Calculated properties

PBEsol run on tetragonal CuPd2Ta (I4/mmm) (remark: without LO-TO splitting) finished: highest optical phonon frequency at Γ = 226 cm⁻¹
SCAN run on LaNi2As2 (I4/mmm), -1.5% biaxial strain in the (001) plane finished: density of electronic states g(E) within roughly 0.2 eV on either side of the Fermi level = 0.549 states/eV per atom